Calculated properties

β-Si3N4(0001) with 6.0 OH and 6.0 NH per nm², reaction N-H* + Mo(C6H6)2 → N-Mo(C6H6)(C6H6·H)*, 1.50 nm² cell, gas at 10 Pa
functional: transition-state theory on rev-vdW-DF2//r2SCAN+rVV10
remark: this method missed its lab check on sticking probabilities; a higher saddle may lie on the way; a lower path may exist; from a constrained structure, not a true saddle; its electronic state is in doubt; the path was followed in a higher electronic state; the saddle may be that of another motion; the slab has a lower form; with estimated vibrations
log10(k/s⁻¹) from the adsorbed state at 250 °C: -15.8

amorphous HfO2 surface with an OH density of 6.7 nm⁻², reaction O-H* + AlMe2(OiPr) → O-AlMe(OiPr)* + CH4 (AlMe2(OiPr) = isopropoxodimethylaluminium), 10 Pa gas pressure, 1.19 nm² cell
functional: transition-state theory on ωB97M-V//r2SCAN+rVV10
remark: r2SCAN+rVV10 missed its lab check on sticking probabilities; includes a rearrangement of the surface; one patch of a glass that a learned potential made; with estimated vibrations
log10(k/s⁻¹) from the adsorbed state at 250 °C: 2.1

clean (110) surface of tungsten, reaction Et2S → C2H5S* + C2H5* (Et2S = diethyl sulfide), 10 Pa gas pressure, 1.13 nm² cell
functional: transition-state theory on optB88-vdW//r2SCAN+rVV10
remark: r2SCAN+rVV10 missed its lab check on sticking probabilities; with estimated vibrations
log10(k/s⁻¹) from the adsorbed state at 250 °C: 5.2

amorphous Al2O3 with 7.2 OH per nm², reaction SiMe3(NMe2) → SiMe3* + NMe2* (SiMe3(NMe2) = (dimethylamino)trimethylsilane), 1.11 nm² cell, gas at 10 Pa
functional: transition-state theory on HSE06-D3(BJ)//r2SCAN+rVV10
remark: r2SCAN+rVV10 missed its lab check on sticking probabilities; one patch of a glass that a learned potential made; the slab has a lower form; with estimated vibrations
log10(k/s⁻¹) from the adsorbed state at 250 °C: -0.4

bare TiN(100) surface, reaction [C2H3O2]* + Mo(cht)(CO)3 → [C2H3O2]Mo(cht)(CO)2* + CO (Mo(cht)(CO)3 = tricarbonyl(cycloheptatriene)molybdenum) at a full inhibitor layer of acetic acid (bound by AcOH → C2H3O2* + ½ H2; 5.6 per nm²), less one molecule per cell,, 10 Pa gas pressure, 1.78 nm² cell
functional: transition-state theory on optB88-vdW//r2SCAN+rVV10
remark: not checked against measurements; a spectator ligand has slipped on or left its metal; an unconfirmed saddle; with estimated vibrations
log10(k/s⁻¹) from the adsorbed state at 250 °C: -11.6

α-cristobalite SiO2(101) with 4.9 OCH3 per nm², reaction aniline → NHPh* + H* (by N-H scission, opening one of the surface's Si-O bonds), 1.63 nm² cell, gas at 10 Pa
functional: transition-state theory on HSE06-D3(BJ)//r2SCAN+rVV10
remark: r2SCAN+rVV10 missed its lab check on sticking probabilities; with estimated vibrations
log10(k/s⁻¹) from the adsorbed state at 250 °C: -10.4

clean (0001) surface of cobalt, reaction Ru(tmm)(CO)3 → Ru(tmm)(CO)2* + CO* (Ru(tmm)(CO)3 = tricarbonyl(trimethylenemethane)ruthenium), 10 Pa gas pressure, 0.84 nm² cell
functional: transition-state theory on rev-vdW-DF2//r2SCAN+rVV10
remark: this method missed its lab check on sticking probabilities; the adsorbed molecule has a nearly broken bond
log10(k/s⁻¹) from the adsorbed state at 250 °C: 11.2

monoclinic ZrO2(-111), hydroxylated (4.5 bridging OH per nm²), reaction MoCl5 → MoCl4* + Cl* at a full inhibitor layer of butanethiol (bound by BuSH + OH* → C4H9S* + H2O; 3.0 per nm²), less one molecule per cell,, 10 Pa gas pressure, 1.33 nm² cell
functional: transition-state theory on optB88-vdW//r2SCAN+rVV10
remark: not checked against measurements; from a constrained structure, not a true saddle; the true top may be higher; with estimated vibrations
log10(k/s⁻¹) from the adsorbed state at 400 °C: 4.5

bare Ru(0001), reaction Ru(C6H6)(chd) → C12H13Ru* + H* (by C-H scission; Ru(C6H6)(chd) = (benzene)(1,3-cyclohexadiene)ruthenium) at a full inhibitor layer of acetic acid (bound by AcOH → C2H3O2* + ½ H2; 7.6 per nm²), 1.57 nm² cell, gas at 10 Pa
functional: transition-state theory on rev-vdW-DF2//r2SCAN+rVV10
remark: not checked against measurements; from a constrained structure, not a true saddle; the inhibitors move aside, over an unknown barrier; with estimated vibrations
log10(k/s⁻¹) from the adsorbed state at 250 °C: -52.5

amorphous InGaZnO4 surface with an OH density of 6.9 nm⁻², reaction O-[C3H9Si]* + HfCl4 → O-HfCl3* + [C3H9Si]Cl at a full inhibitor layer of (dimethylamino)trimethylsilane (bound by SiMe3(NMe2) + H* → SiC3H9* + C2H7N; 3.4 per nm²), 10 Pa gas pressure, 1.16 nm² cell
functional: transition-state theory on ωB97M-V//r2SCAN+rVV10
remark: not checked against measurements; one patch of a glass that a learned potential made; the slab has a lower form; with estimated vibrations
log10(k/s⁻¹) from the adsorbed state at 250 °C: -5.7

amorphous Ta2O5 surface with an OH density of 4.7 nm⁻², reaction O-H* + MoO2Cl2 → O-MoOCl2(OH)* at a full inhibitor layer of ethanol (bound by EtOH + OH* → C2H5O* + H2O; 4.7 per nm²), less one molecule per cell,, 10 Pa gas pressure, 1.27 nm² cell
functional: transition-state theory on rev-vdW-DF2//r2SCAN+rVV10
remark: not checked against measurements; one patch of a glass that a learned potential made; the slab has a lower form; with estimated vibrations
log10(k/s⁻¹) from the adsorbed state at 400 °C: 9.0

amorphous WO3 with 4.1 OH per nm² (a model of tungsten's native oxide), reaction butanal → C4H7O* + H* (as an enolate), 1.46 nm² cell, gas at 10 Pa
functional: transition-state theory on rev-vdW-DF2//r2SCAN+rVV10
remark: this method missed its lab check on sticking probabilities; a lower path may exist; one patch of a glass that a learned potential made; with estimated vibrations
log10(k/s⁻¹) from the adsorbed state at 250 °C: -0.4

native copper oxide modeled as Cu2O(100) with 5.6 bridging OH nm⁻², reaction O-[C3H9Si]* + Ru(EtCp)2 → O-Ru(EtCp)* + [C3H9Si]EtCp (Ru(EtCp)2 = bis(ethylcyclopentadienyl)ruthenium) at a full inhibitor layer of (dimethylamino)trimethylsilane (bound by SiMe3(NMe2) + H* → SiC3H9* + C2H7N; 2.8 per nm²), 10 Pa gas pressure, 1.43 nm² cell
functional: transition-state theory on optB88-vdW//r2SCAN+rVV10
remark: not checked against measurements; from a constrained structure, not a true saddle; with estimated vibrations
log10(k/s⁻¹) from the adsorbed state at 250 °C: -41.0

clean (110) surface of molybdenum, reaction PhCOOH → C7H5O2* + H* (by C-H scission; PhCOOH = benzoic acid), 10 Pa gas pressure, 1.12 nm² cell
functional: transition-state theory on optB88-vdW//r2SCAN+rVV10
remark: r2SCAN+rVV10 missed its lab check on sticking probabilities; with estimated vibrations
log10(k/s⁻¹) from the adsorbed state at 250 °C: 4.6

clean (111) surface of copper, reaction Ru(dmbd)(CO)3 → Ru(dmbd)(CO)2* + CO* (Ru(dmbd)(CO)3 = tricarbonyl(2,3-dimethylbutadiene)ruthenium) at a full inhibitor layer of pyridine (bound by pyridine → C5H4N* + ½ H2; 4.7 per nm²), 10 Pa gas pressure, 1.48 nm² cell
functional: transition-state theory on optB88-vdW//r2SCAN+rVV10
remark: not checked against measurements; from a constrained structure, not a true saddle; with estimated vibrations
log10(k/s⁻¹) from the adsorbed state at 250 °C: -21.0

Si(100)-(2×1):H with one H per dimer atom, reaction Si-H* + Hf(NMe2)4 → Si-NMe2* + HfH(NMe2)3 (Hf(NMe2)4 = tetrakis(dimethylamido)hafnium) at a full inhibitor layer of butylphosphonic acid (bound by BuPO3H2 + H* → PC4H10O3* + H2; 5.1 per nm²), less one molecule per cell,, 10 Pa gas pressure, 1.18 nm² cell
functional: transition-state theory on rev-vdW-DF2//r2SCAN+rVV10
remark: not checked against measurements; a structure isn't fully relaxed; a surface atom is drawn up, over an unknown barrier; from a constrained structure, not a true saddle; other bonds change too; with estimated vibrations
log10(k/s⁻¹) from the adsorbed state at 250 °C: -30.7